Relaxed structures from a DFT study of P on B's site at the As core of the 30° Shockley partial in BAs (F-43m)

They can include metastable forms and reference structures, such as a clean host or a free molecule. Learned potentials proposed many of the starting structures, and made any amorphous part.

The defect in the dipole's cell (As288B287P), relaxed in r2SCAN:
576
Lattice="18.0959 -16.6167 0.8433 17.1672 16.6167 -0.6945 0 0 13.5337" pbc="T T T"
As 10.563 7.959 -0.264
B 12.536 8.64 -0.167
B 24.262 8.649 -0.215
B 14.584 3.105 -0.057
As 14.533 5.178 -0.113
As 20.402 5.18 -0.093
B 16.488 5.866 -0.091
B 22.34 5.879 -0.139
As 16.467 7.937 -0.103
As 22.323 7.942 -0.148
B 18.422 8.623 -0.099
As 12.548 10.722 -0.145
As 18.424 10.692 -0.074
B 14.524 11.399 -0.082
B 20.376 11.375 -0.094
As 18.514 2.414 -0.021
B 20.448 3.111 -0.047
As 20.392 13.442 -0.036
As 14.567 13.473 -0.013
B 16.541 14.166 0.014
As 10.863 -0.384 0.132
As 16.67 -0.351 0.086
B 12.776 0.332 0.075
B 18.598 0.342 0.066
B 10.94 -2.456 0.236
B 22.657 -2.407 0.223
As 24.712 -5.853 0.382
B 9.045 -5.251 0.38
As 9.038 -3.204 0.36
As 26.687 -3.017 0.423
As 7.095 -5.92 0.495
B 26.684 -5.13 0.473
B 5.168 -2.501 0.63
B 28.706 -2.374 0.776
B 3.287 0.361 0.846
As 5.123 -0.425 0.984
As 34.757 -0.356 0.982
B 32.846 0.354 1.024
As 3.538 2.437 1.021
B 5.551 3.117 1.139
As 28.85 -0.295 1.157
As 5.6 5.203 1.177
B 29.113 3.186 1.296
As 29.14 5.234 1.321
B 7.593 5.858 1.328
B 25.254 5.917 1.441
As 25.242 7.967 1.446
B 9.572 8.663 1.393
As 9.656 2.37 1.511
As 27.18 2.523 1.486
As 11.572 5.174 1.5
As 23.324 5.197 1.539
As 13.521 7.946 1.542
As 21.438 2.422 1.645
B 11.614 3.096 1.568
B 23.362 3.13 1.582
As 17.474 5.174 1.61
B 13.536 5.868 1.56
B 19.42 5.865 1.599
As 19.399 7.932 1.588
B 15.486 8.63 1.585
B 21.345 8.621 1.557
As 15.494 10.705 1.611
As 21.343 10.683 1.579
B 17.457 11.391 1.629
As 7.976 -0.489 1.743
B 21.535 0.35 1.728
As 15.58 2.412 1.66
B 17.523 3.104 1.658
As 17.491 13.465 1.694
B 19.447 14.159 1.688
As 13.745 -0.358 1.791
As 19.604 -0.349 1.759
As 25.398 -0.294 1.752
B 9.835 0.313 1.786
B 15.678 0.341 1.764
As 15.787 -14.172 1.858
B 17.746 -13.472 1.852
As 17.796 -11.401 1.911
B 19.76 -10.711 1.932
B 15.867 -7.943 1.944
As 15.852 -5.876 1.929
B 17.799 -5.184 1.92
As 11.909 -3.133 1.932
As 17.755 -3.113 1.869
B 13.836 -2.429 1.875
B 19.699 -2.42 1.868
B 13.914 -10.696 1.958
As 13.921 -8.634 1.972
As 19.78 -8.637 1.953
B 21.745 -7.95 1.997
As 21.74 -5.871 1.975
B 11.945 -5.201 1.978
B 23.702 -5.173 2.038
As 23.668 -3.093 1.966
B 25.62 -2.357 2.022
As 25.7 -8.658 2.144
B 10.022 -7.965 2.066
As 10.01 -5.909 2.063
B 8.044 -2.507 2.054
As 27.679 -5.853 2.21
B 6.119 -5.255 2.217
B 27.166 0.571 2.174
As 6.134 -3.206 2.268
B 29.665 -5.192 2.379
As 29.704 -3.112 2.453
B 31.706 -2.44 2.53
As 2.349 -0.361 2.538
B 6.307 0.327 2.569
B 0.438 0.353 2.564
As 31.896 -0.355 2.701
B 30.022 0.35 2.778
As 6.543 2.393 2.824
As 30.079 2.452 2.928
B 28.169 5.927 3.03
B 8.578 3.031 3.106
B 26.208 3.289 3.137
As 8.581 5.14 3.068
As 26.209 5.293 3.129
As 10.556 7.953 3.121
B 10.559 5.855 3.155
B 22.346 5.875 3.244
As 22.324 7.937 3.235
B 12.531 8.638 3.219
B 24.269 8.628 3.169
As 12.543 10.723 3.242
As 12.623 2.4 3.304
As 24.327 2.459 3.277
B 14.577 3.102 3.327
B 20.454 3.108 3.334
As 14.529 5.175 3.271
As 20.406 5.177 3.289
B 16.485 5.864 3.292
As 16.467 7.937 3.28
B 18.422 8.624 3.284
As 18.427 10.696 3.309
B 14.519 11.399 3.306
B 20.38 11.384 3.289
As 20.409 13.456 3.349
B 18.617 0.342 3.442
B 24.362 0.369 3.39
As 18.519 2.413 3.36
As 14.559 13.475 3.378
B 16.532 14.167 3.404
As 18.694 -14.174 3.534
B 16.764 -2.422 3.546
As 10.79 -0.383 3.525
As 16.683 -0.351 3.46
As 22.479 -0.336 3.457
B 12.732 0.33 3.466
B 14.846 -13.463 3.577
B 20.674 -13.475 3.566
As 14.88 -11.395 3.628
As 20.732 -11.402 3.627
B 16.83 -10.705 3.612
As 16.844 -8.635 3.632
B 18.798 -7.946 3.639
As 18.787 -5.875 3.622
B 14.87 -5.187 3.618
B 20.741 -5.186 3.646
As 14.828 -3.119 3.569
As 20.697 -3.113 3.586
B 10.916 -2.45 3.624
B 22.643 -2.407 3.61
B 22.709 -10.719 3.698
As 11.004 -8.643 3.734
As 22.734 -8.636 3.708
B 12.945 -7.946 3.673
As 12.931 -5.885 3.658
B 24.71 -7.951 3.802
As 24.714 -5.854 3.765
B 9.028 -5.225 3.775
As 8.999 -3.155 3.759
As 26.702 -3.031 3.8
As 7.093 -5.933 3.881
B 26.69 -5.137 3.854
B 5.192 -2.476 4.005
B 27.226 0.567 3.998
B 28.734 -2.391 4.139
As 5.288 -0.388 4.189
B 3.376 0.345 4.223
As 34.731 -0.355 4.395
As 28.982 -0.318 4.418
B 32.814 0.353 4.438
As 3.548 2.432 4.404
B 5.548 3.118 4.49
B 29.133 3.193 4.644
As 5.597 5.194 4.556
As 27.213 2.515 4.716
As 29.146 5.237 4.69
B 7.584 5.857 4.711
As 25.242 7.962 4.849
B 9.568 8.663 4.779
As 9.623 2.352 4.891
B 11.597 3.081 4.949
As 11.562 5.164 4.882
As 23.322 5.196 4.932
B 13.53 5.862 4.942
B 25.252 5.916 4.853
As 13.518 7.941 4.925
B 21.343 8.618 4.94
As 25.524 -0.279 5.012
As 15.583 2.412 5.038
As 21.434 2.421 5.036
B 17.526 3.104 5.039
B 23.356 3.13 4.973
As 17.475 5.174 4.992
B 19.42 5.864 4.98
As 19.398 7.931 4.97
B 15.484 8.627 4.967
As 15.495 10.701 4.993
As 21.34 10.679 4.962
B 17.458 11.39 5.011
B 15.689 0.34 5.132
B 21.517 0.349 5.135
As 17.496 13.463 5.074
B 19.452 14.161 5.065
B 17.74 -13.471 5.243
As 13.762 -0.36 5.153
As 19.596 -0.35 5.158
B 9.789 0.296 5.226
As 15.779 -14.172 5.25
As 17.794 -11.399 5.297
B 13.919 -10.694 5.335
B 19.757 -10.709 5.318
As 19.78 -8.634 5.337
B 15.869 -7.943 5.326
As 15.854 -5.877 5.311
B 17.799 -5.185 5.303
As 11.914 -3.14 5.305
As 17.755 -3.115 5.252
As 23.681 -3.081 5.344
B 13.842 -2.432 5.251
B 19.698 -2.422 5.254
As 13.923 -8.634 5.352
B 10.026 -7.979 5.441
B 21.746 -7.946 5.383
As 10.018 -5.931 5.431
As 21.743 -5.866 5.359
B 11.949 -5.208 5.356
B 23.708 -5.166 5.419
B 25.645 -2.344 5.386
As 25.697 -8.66 5.528
B 8.042 -2.556 5.524
As 27.675 -5.852 5.597
B 6.114 -5.26 5.6
As 6.117 -3.211 5.653
B 29.658 -5.187 5.768
As 29.69 -3.101 5.849
B 31.686 -2.433 5.922
As 8.038 -0.56 5.923
As 2.378 -0.36 5.888
B 6.228 0.333 5.889
B 0.472 0.351 5.932
As 31.796 -0.341 6.116
B 29.849 0.385 6.201
As 6.528 2.394 6.186
As 30.028 2.467 6.319
As 8.577 5.138 6.449
B 28.178 5.904 6.41
B 8.571 3.032 6.486
B 26.269 3.117 6.51
As 26.244 5.199 6.506
B 10.556 5.853 6.538
As 10.556 7.95 6.503
B 22.34 5.875 6.628
As 22.321 7.936 6.618
B 12.531 8.635 6.6
B 24.261 8.635 6.551
As 12.545 10.719 6.622
B 24.512 0.381 6.739
As 12.635 2.401 6.68
As 18.515 2.413 6.744
As 24.349 2.441 6.653
B 14.584 3.105 6.707
B 20.448 3.11 6.718
As 14.532 5.177 6.653
As 20.402 5.177 6.673
B 16.487 5.865 6.675
As 16.467 7.937 6.663
B 18.422 8.623 6.668
As 18.425 10.694 6.692
B 14.521 11.397 6.684
B 20.377 11.38 6.672
As 20.399 13.452 6.73
As 16.678 -0.353 6.841
As 22.56 -0.337 6.818
B 12.803 0.331 6.834
B 18.603 0.341 6.826
As 14.566 13.473 6.754
B 16.538 14.166 6.78
As 18.703 -14.175 6.915
B 20.677 -13.475 6.944
As 14.83 -3.123 6.948
B 16.764 -2.424 6.928
As 10.9 -0.386 6.895
B 14.823 -13.469 6.965
As 14.871 -11.398 7.014
As 20.733 -11.403 7.008
B 16.825 -10.707 6.997
As 16.842 -8.636 7.016
B 18.797 -7.946 7.023
As 12.932 -5.893 7.039
As 18.788 -5.873 7.006
B 14.871 -5.192 7
B 20.744 -5.183 7.03
As 20.704 -3.108 6.968
B 10.942 -2.472 7.004
B 22.657 -2.407 6.99
B 22.71 -10.722 7.076
As 11.005 -8.661 7.114
As 22.734 -8.639 7.092
B 12.946 -7.956 7.055
As 24.711 -5.853 7.149
As 9.053 -3.282 7.134
B 24.708 -7.951 7.185
B 9.057 -5.305 7.153
B 26.683 -5.13 7.24
As 26.687 -3.017 7.19
As 7.094 -5.94 7.259
B 5.174 -2.476 7.378
B 28.706 -2.374 7.544
As 5.21 -0.372 7.519
B 3.327 0.351 7.606
As 34.754 -0.356 7.749
B 32.844 0.354 7.793
As 3.541 2.433 7.787
As 28.85 -0.294 7.925
B 5.549 3.109 7.87
As 5.597 5.188 7.937
B 29.113 3.186 8.063
As 29.139 5.234 8.088
B 7.584 5.853 8.093
B 25.254 5.911 8.208
As 25.244 7.957 8.212
B 9.569 8.661 8.16
As 9.656 2.361 8.263
As 27.18 2.523 8.254
B 11.618 3.091 8.328
B 23.361 3.127 8.349
As 11.571 5.17 8.262
As 23.324 5.193 8.306
B 13.535 5.867 8.325
As 13.52 7.945 8.308
B 21.345 8.618 8.323
As 21.343 10.679 8.342
As 15.587 2.413 8.422
As 21.437 2.421 8.411
B 17.528 3.105 8.423
As 17.476 5.175 8.376
B 19.421 5.864 8.365
As 19.399 7.931 8.354
B 15.485 8.629 8.351
As 15.493 10.704 8.377
B 17.456 11.391 8.395
B 19.447 14.158 8.448
As 13.789 -0.362 8.539
As 19.604 -0.349 8.525
As 25.397 -0.294 8.52
B 15.705 0.341 8.519
B 21.534 0.349 8.494
As 17.491 13.465 8.458
As 15.787 -14.172 8.627
B 17.745 -13.472 8.621
As 17.756 -3.114 8.635
B 13.855 -2.436 8.635
B 19.7 -2.421 8.635
As 8.095 -0.58 8.601
B 9.917 0.311 8.566
As 17.795 -11.4 8.679
B 13.914 -10.697 8.725
B 19.759 -10.712 8.7
As 13.921 -8.635 8.739
As 19.779 -8.637 8.721
B 15.867 -7.944 8.711
As 15.853 -5.876 8.695
As 21.739 -5.872 8.745
B 11.957 -5.219 8.739
B 17.799 -5.184 8.687
As 11.933 -3.152 8.688
As 23.667 -3.092 8.733
B 10.034 -8 8.826
B 21.744 -7.951 8.766
As 10.034 -5.962 8.82
B 23.701 -5.173 8.805
B 8.08 -2.605 8.83
B 25.619 -2.357 8.79
As 25.697 -8.662 8.911
B 27.165 0.571 8.942
As 27.678 -5.854 8.977
B 6.12 -5.263 8.976
As 6.133 -3.213 9.011
B 29.664 -5.193 9.145
As 29.703 -3.113 9.22
B 6.305 0.307 9.174
B 31.705 -2.44 9.297
As 2.364 -0.364 9.277
B 0.449 0.35 9.326
As 31.895 -0.355 9.469
B 30.021 0.35 9.547
As 6.562 2.371 9.55
As 30.078 2.454 9.697
As 8.585 5.134 9.828
B 28.17 5.923 9.802
B 8.593 3.022 9.865
B 26.208 3.288 9.906
As 26.209 5.292 9.898
B 10.562 5.854 9.919
As 10.557 7.952 9.886
B 24.268 8.624 9.936
As 24.326 2.459 10.045
As 14.535 5.179 10.036
B 22.346 5.873 10.011
As 16.468 7.937 10.046
As 22.324 7.934 10.001
B 12.532 8.638 9.985
As 12.543 10.723 10.008
As 12.644 2.405 10.063
As 18.52 2.414 10.128
B 14.59 3.108 10.091
B 20.454 3.108 10.102
As 20.406 5.176 10.056
B 16.489 5.867 10.058
B 18.423 8.624 10.05
As 18.426 10.694 10.074
B 14.52 11.399 10.072
B 20.379 11.378 10.053
As 20.404 13.446 10.106
As 14.56 13.475 10.144
As 16.687 -0.351 10.23
As 22.477 -0.336 10.225
B 12.822 0.334 10.21
B 18.619 0.342 10.211
B 24.361 0.369 10.158
B 16.533 14.166 10.169
As 18.698 -14.177 10.302
B 14.845 -13.463 10.345
B 20.679 -13.479 10.33
As 14.834 -3.12 10.337
B 16.768 -2.423 10.314
As 10.929 -0.384 10.257
As 14.879 -11.394 10.397
As 20.733 -11.406 10.394
B 16.829 -10.705 10.38
As 16.843 -8.635 10.4
B 12.947 -7.95 10.442
B 18.797 -7.946 10.407
As 12.935 -5.889 10.428
As 18.785 -5.874 10.391
B 14.873 -5.189 10.386
B 20.74 -5.185 10.414
As 20.696 -3.113 10.355
B 10.956 -2.471 10.376
B 22.642 -2.407 10.378
B 22.712 -10.731 10.458
As 11.007 -8.651 10.507
As 22.736 -8.643 10.477
As 24.714 -5.855 10.531
B 9.06 -5.305 10.522
As 9.063 -3.275 10.489
B 24.709 -7.952 10.568
As 7.098 -5.938 10.642
B 26.689 -5.137 10.621
As 26.701 -3.031 10.567
B 5.188 -2.501 10.739
As 5.26 -0.424 10.827
B 27.226 0.567 10.766
B 28.734 -2.391 10.905
B 3.372 0.34 10.98
As 34.737 -0.356 11.156
As 28.981 -0.318 11.186
B 32.818 0.352 11.204
As 3.555 2.422 11.171
B 5.566 3.08 11.239
As 5.607 5.182 11.319
B 29.132 3.194 11.414
As 27.212 2.515 11.485
As 29.146 5.239 11.463
B 7.594 5.854 11.473
B 9.571 8.664 11.544
As 8.215 -0.634 11.584
As 9.667 2.353 11.645
As 11.575 5.171 11.645
B 25.252 5.918 11.622
As 25.242 7.965 11.619
B 11.622 3.092 11.713
B 23.356 3.131 11.741
As 23.322 5.197 11.7
B 13.538 5.867 11.708
B 19.422 5.866 11.748
As 13.522 7.944 11.691
As 19.4 7.934 11.737
B 15.487 8.628 11.734
B 21.347 8.623 11.706
As 21.345 10.686 11.726
As 25.523 -0.279 11.78
As 15.586 2.414 11.808
As 21.433 2.422 11.804
B 17.528 3.106 11.807
As 17.476 5.176 11.759
As 15.496 10.702 11.759
B 17.459 11.389 11.777
As 17.496 13.462 11.839
B 19.456 14.153 11.829
As 13.774 -0.358 11.934
As 19.593 -0.349 11.929
B 9.95 0.298 11.934
B 15.696 0.342 11.908
B 21.515 0.349 11.904
As 15.78 -14.173 12.017
B 17.742 -13.473 12.009
As 17.753 -3.114 12.022
B 13.849 -2.431 12.021
B 19.696 -2.421 12.023
As 17.794 -11.4 12.064
B 13.918 -10.693 12.105
B 19.759 -10.71 12.083
As 13.922 -8.632 12.124
As 19.78 -8.635 12.104
B 15.868 -7.942 12.095
B 21.746 -7.948 12.148
As 15.852 -5.875 12.081
As 21.743 -5.867 12.126
B 11.952 -5.209 12.125
B 17.798 -5.184 12.072
As 11.924 -3.141 12.078
As 23.681 -3.081 12.111
B 10.029 -7.982 12.218
As 10.024 -5.936 12.213
B 23.708 -5.166 12.186
B 8.098 -2.577 12.196
B 25.645 -2.344 12.153
As 25.699 -8.66 12.292
As 27.676 -5.851 12.363
B 6.121 -5.241 12.365
As 6.139 -3.179 12.401
B 29.659 -5.186 12.535
As 29.691 -3.101 12.615
As 2.385 -0.371 12.649
B 31.687 -2.433 12.689
B 0.478 0.349 12.695
P 6.555 0.215 12.838
As 31.798 -0.341 12.882
B 29.851 0.384 12.968
As 6.607 2.53 12.994
As 30.029 2.466 13.086
As 8.603 5.164 13.214
B 28.176 5.91 13.184
B 8.644 3.061 13.263
B 26.269 3.118 13.277
As 26.243 5.202 13.274
B 10.576 5.866 13.304
As 24.349 2.442 13.42
B 24.512 0.381 13.506
As 12.634 2.403 13.453
As 22.56 -0.337 13.586
As 18.706 -14.177 13.68
B 14.823 -13.469 13.732
B 20.681 -13.477 13.708
As 14.825 -3.119 13.724
As 20.703 -3.108 13.736
B 16.76 -2.423 13.7
As 14.871 -11.398 13.781
As 20.736 -11.404 13.773
B 16.826 -10.708 13.764
B 22.714 -10.73 13.841
As 16.842 -8.636 13.783
B 12.943 -7.95 13.827
B 18.798 -7.946 13.79
As 12.928 -5.886 13.814
As 18.788 -5.873 13.773
B 14.868 -5.188 13.771
B 20.744 -5.182 13.796
As 11.001 -8.651 13.892
As 22.737 -8.642 13.856
B 24.71 -7.952 13.95
